Formula; System; Functional; Remark; Result
a-In-Zn-O (In:Zn = 1:3) containing an H_i defect; q = 0, d(H–Zn) = 1.72, 2.02, 2.02 Å, shortest d(H–O) = 2.13 Å; r2SCAN; a learned potential made the glass; net charge on H by Bader partitioning -0.19 e
amorphous In-Ga-Zn oxide (In:Ga:Zn = 3:1:2); "Zn atom (bonded to 4 O; 3.75 Å from the defect) at an O vacancy (charge 0; the missing O was bonded to 3 In; nearest metals In at 1.3 Å, In at 1.9 Å, In at 2.6 Å, In at 3.6 Å and Zn at 3.8 Å)"; HSE06 on r2SCAN geometries; "such values missed their lab check; a learned potential made the glass"; nuclear quadrupole coupling constant C_Q of ⁶⁷Zn -29.1 MHz
amorphous InGaZnO4 (cooled at 270 K/ps); O atom (neighbours Ga at 1.84 Å (which has 4 O), Ga at 1.95 Å (5 O), In at 2.13 Å (5 O)), defect-free, quenched sample 3, 1 eV broadening, energy scale calibrated to ZnO's measured peak; LAK with a full core hole on r2SCAN geometries; "not checked against measurements; a learned potential made the glass"; "O K-edge XANES peak height (absolute cross section, peak 1 of 4) 1.01 Mb; σ_abs at O K-edge peak 2 of 4 0.82 Mb; O K-edge absorption cross section at the 3rd of 4 peaks 0.70 Mb; σ_peak (O K-edge, peak 4 of 4) 0.40 Mb"
one added water molecule (whole or as two hydroxyls) in amorphous In-Ga oxide (In:Ga = 1:1); -; HSE06 (relaxed in HSE06); "a learned potential made the glass; not checked against measurements, and a related check on crystals missed"; standard deviation over sites beside voids of the energy as two hydroxyls less that as the whole molecule 0.21 eV
gaseous PGMEA; name: 1-methoxy-2-propyl acetate; r2SCAN-D4//ωB97X-D3(BJ); not checked against measurements; adiabatic ionization energy (rearranged cation) 8.07 eV
α-quartz O2Si; C_{Si}–N_{O} pair, defect charge 0, electron spin 1/2, point symmetry ~C1; DD-PBE0 on HSE06 geometries; -; "N↑ − N↓ summed over all C atoms -0.01 electrons; N↑ − N↓ summed over all N atoms 0.89 electrons; N↑ − N↓ summed over all O atoms 0.11 electrons; N↑ − N↓ summed over all Si atoms 0.01 electrons"
(Mg, Ta)-codoped w-AlN with Mg on 25% and Ta on 12.5% of cation sites; film orientation (0001), -1% biaxial strain, Al30Mg12Ta6N48 simulation cell, one quasi-random structure; LDA; not checked against measurements; open-circuit longitudinal sound velocity along the c axis 7.94 km/s
junction of two Si-terminated CaF2-type CoSi2(111) electrodes separated by a layer of C with an areal density of 3.3 atoms nm⁻²; bottom-up layer sequence, 0° between close-packed rows, leads aligned with one another; r2SCAN; "this method missed its lab check; an idealized interface; a lower structure may exist"; W_sep at the weakest cut 3.26 J/m²
hexagonal Laves phase Al2Hf; structure optimized with r2SCAN; r2SCAN + Boltzmann transport with a constant relaxation time; "this method missed its lab check on Hall coefficients for a constant mean free path; a component's sign depends on the scattering that is assumed"; "ordinary R_H at 295 K (H ∥ a, low-field limit, negative if electron-like) 20.4 ×10⁻¹⁰ m³/C; low-field ordinary Hall coefficient R_H at 295 K for B ∥ c -8.54 ×10⁻¹⁰ m³/C; direction-averaged ordinary low-field Hall coefficient R_H at 295 K (negative for electrons) 10.7 ×10⁻¹⁰ m³/C"
bare Mo(110) surface; "F atom (bonded to 3 Mo of the surface; one of 2 alike) of reacted F2 (split into 2 × F (on Mo)), adsorbed at an areal density of 0.89/nm²"; r2SCAN ΔSCF on r2SCAN+rVV10 geometries; "its lab check passed, but had no case like this; other products may be lower"; F 1s BE (vs. E_F, one-point calibration to experiment) 684.66 eV
amorphous indium-gallium oxide (2:1 In:Ga); O atom (neighbours Ga at 2.04 Å (which has 6 O), In at 2.12 Å (5 O), In at 2.19 Å (6 O), In at 2.26 Å (7 O)), undefected host, quenched structure no. 2; LAK ΔSCF on r2SCAN geometries; "not checked against measurements; a learned potential made the glass"; ΔBE(O 1s) relative to the O mean in the defect-free film 0.48 eV
interstitial B in the Cu(111) subsurface; areal boron concentration 2.0 nm⁻², lowest-energy configuration with the atom 2.15–4.3 Å below the surface; RPBE on rescaled rev-vdW-DF2 geometries; the same calculation in rev-vdW-DF2 missed its lab check on pure metals; "E_abs = E(host + B) − E(host) − [E(BH3, gas) − 3/2 E(H2, gas)] 0.75 eV; energy relative to the adsorbed state B* -0.46 eV"
aqueous deprotonation step [Ge(C2O4)(OH)3(H2O)]⁻ → [Ge(C2O4)(OH)4]²⁻ + H⁺; ligand, in any protonation state: oxalate; ωB97M-V/C-PCM//B3LYP-D4 with no outer waters and a literature proton hydration energy; the same calculation in ωB97M-V/SMD missed its lab check; −log K_a at 25 °C 8.4
pair of neutral Ge and Os atoms in vacuum; ΔE = E_pair − ΣE_atom, lowest electronic state identified; scalar-relativistic LDA; "not checked against measurements; lacks spin-orbit coupling, which matters here"; "pair potential V(r) at r = 1.6 Å 5.731 eV; pair potential V(r) at r = 1.8 Å -2.184 eV; pair potential V(r) at r = 2 Å -5.068 eV"
hydroxylated (0001) surface of hexagonal La2O3 with 10.0 OH groups per nm²; "C atom (in C3H9Si; bonded to 3 H and Si; one of 3 alike) of the adsorbed product of the step O-H* + SiMe3(NMe2) → O-SiMe3* + HNMe2, adsorbed at an areal density of 0.83/nm²"; r2SCAN ΔSCF on r2SCAN+rVV10 geometries; "not checked against measurements; one of several forms of this termination; the surface is metastable, as it has a lower form; the product may have lower forms"; C 1s XPS binding energy shift due to initial-state effects, relative to C attached to 3 H and Si in N-(trimethylsilyl)dimethylamine (TMSDMA) vapor -0.44 eV
one H atom captured in an O vacancy in a-InGaZnO_x (In:Ga:Zn = 2:1:2); -; HSE06 (relaxed in HSE06); "a learned potential made the glass; not checked against measurements"; "standard deviation among sites of the energy per H to fill the vacancy from gaseous H2, empty vacancy at q = 0, filled vacancy at q = +1, Fermi level at the conduction band edge 0.24 eV; standard deviation among sites of the energy per H to fill the vacancy from gaseous H2, empty vacancy at q = +2, filled vacancy at q = +1, Fermi level at the conduction band edge 0.53 eV"
zinc blende AsGa; point defect Mn_{Ga}, chemical potentials referenced to the elemental phases; rev-vdW-DF2 with HSE06 band edges; not checked against measurements; "midgap formation energy 1.13 eV; lowest-formation-energy charge state at midgap -1 e"
amorphous In-Ga-Zn-O (In:Ga:Zn = 2:2:1); "In atom (bonded to 5 O; 2.35 Å from the defect) at interstitial H (charge +1; as a hydroxyl; nearest metals In at 2.3 Å, In at 2.6 Å, In at 2.7 Å, In at 2.7 Å and Ga at 3.0 Å)"; LAK on r2SCAN geometries; "such values missed their lab check, which had only other elements; a learned potential made the glass; includes a lasting rearrangement of the glass"; ¹¹⁵In NMR quadrupolar coupling parameter C_Q 99 MHz
bare NiAl(110); O atom (bonded to 2 Al and Ni of the surface) of adsorbed atomic O, coverage 1.08 per nm²; r2SCAN+rVV10; -; "oxygen–aluminum bond distance to the surface 1.80 angstrom; oxygen–nickel bond distance to the surface 1.96 angstrom; Δz above the uppermost heavy atom of the adsorbate-free surface 1.0 angstrom"
dissociative attachment process e + NbO2Cl → Cl + NbO2⁻ in the gas phase; -; PBE0-D3(BJ)//ωB97X-D3(BJ); not checked against measurements; reaction threshold energy from thermochemistry at 0 K 3.00 eV
free-standing ZrO2 slab (parent phase: polar orthorhombic Pca21, orientation: (101), cation layers: 7); polar axis along c, clean surfaces; r2SCAN+rVV10; "not checked against measurements; it may have no barrier to the lower form; only metastable; the k-mesh can miss a band edge"; "surface ionization energy at the positive end of the polarization 5.13 eV; E_vac − E_VBM at the negative polar surface 6.55 eV; electron affinity (positive polarization face) 2.32 eV; electron affinity (EA) on the face with negative polarisation charge 3.74 eV; calculated band gap (counting any surface states) 2.8 eV"
polar orthorhombic Hf0.5Zr0.5O2 (space group 29) with a cation-site Sn fraction of 6.25%; biaxially strained (0%) (111) film, one Hf15Zr15Sn2O64 special quasi-random supercell, monodomain state, direction 1 the long axis and direction 3 the polar axis, with P measured from fluorite; r2SCAN; not checked against measurements; substrate-clamped piezoelectric constant d33,f in the out-of-plane direction -3.09 pm/V
HfO2-covered Si(001); "O atom (bonded to 3 Hf at 2.02 to 2.18 Å; 3.6 Å from the defect's centre; 3.0 Å into the amorphous HfO2 from the interface) at an O vacancy (charge 0; 0.9 Å into the amorphous HfO2 from the interface) in a stack"; r2SCAN ΔSCF on HSE06 geometries; "atoms' shifts narrowly missed their lab check; one small model of the interface"; E_B(O 1s, with defect) − E_B(O 1s, same atom without defect) 0.06 eV
amorphous In-Ga-Zn-O (In:Ga:Zn = 1:2:1); O atom (bonded to 1 In and 2 Ga at 1.85 to 2.28 Å), undefected host, quenched structure no. 3; HSE06 on r2SCAN geometries; "such values missed their lab check; a learned potential made the glass"; oxygen-17 quadrupolar coupling C_Q -3.17 MHz
HCl adsorbed on Si0.5Ge0.5(100)-(2×1), with one Cl on each dimer atom; coverage 0.82 per nm², intact; RPBE-D3//r2SCAN+rVV10; "not checked against measurements; one random arrangement of the alloy"; electronic adsorption energy ΔE_ads, exothermic negative -0.15 eV
antipolar orthorhombic (Pbca) HfO2 co-doped with 12.5 cat.% Gd and 12.5 cat.% Ta; no applied stress, one SQS realization with cell contents Hf24Gd4Ta4O64; r2SCAN+rVV10; -; V per cation 33.46 Å^3
C at the coincidence interface of Cu(111) with bcc Ta(110); one solute atom per 0.78 nm², matched at 14:10 surface cells, rotated by 10.2°, Ta strained by 3.1% and -2.7%; RPBE; "not checked against measurements; an idealized interface, with no sites tried inside the Ta"; min E_seg vs. interstitial solute in bulk Cu (E_seg < 0: segregation favored) -3.32 eV
the gas-phase reaction Si2H6 → 2 SiH3; -; ωB97M-V//PBE0-D3(BJ); not checked against measurements; reaction enthalpy at 298 K 323.8 kJ mol⁻¹
gaseous GeH2(GeH3); name: (germyl)dihydridogermanium; ωB97X-D3(BJ); -; "ZPVE 1.030 eV; lowest harmonic vibrational frequency 113 cm-1; highest harmonic vibrational frequency 2188 cm-1"
clean β-Si3N4(0001) slab; band of the wag of CH2 bonded to C and N (2 modes per cell) at the reacting site after the step Hf(NEtMe)4 → Hf(NEtMe)3* + NEtMe*, computational cell 1.5 nm² in area; PBEsol; "such values missed their lab check in r2SCAN+rVV10; the product may have lower forms"; mean harmonic wavenumber weighted by IR intensity 1324 cm-1
(2×2)-O/Ru(0001) (0.25 ML, hcp hollow); Pt atom (bonded to 5 C, and to O of the surface) of intact adsorbed Pt(MeCp)Me3, adsorbed at an areal density of 0.99/nm²; RPBE ΔSCF on r2SCAN+rVV10 geometries; "its lab check passed, but had no case like this; partly dissociated, with a bond stretched by over 18%; its calibration, in a metal, may not carry over; less sure for a transition metal in a compound"; Pt 4f7/2 BE (vs. E_F, one-point calibration to experiment) 72.88 eV
a shorted capacitor of polar (Pca21) Hf0.5Zr0.5O2 (001) between Ti-ended TiN(111) electrodes; 8 cation planes thick, ordered alloy, rock-salt TiN strained to fit the film, abrupt single-domain model, polarization counted from cubic fluorite, with 1/2 O added for each outermost cation at its top interface, polarized toward the top interface, planes counted from the interface that the polarization points away from; r2SCAN+rVV10; not checked against measurements; "layer-averaged cation Bader charge (cation layer 1) 2.19 e; layer-averaged cation Bader charge (cation layer 2) 2.67 e; layer-averaged cation Bader charge (cation layer 3) 2.67 e; layer-averaged cation Bader charge (cation layer 4) 2.67 e; layer-averaged cation Bader charge (cation layer 5) 2.67 e; layer-averaged cation Bader charge (cation layer 6) 2.67 e"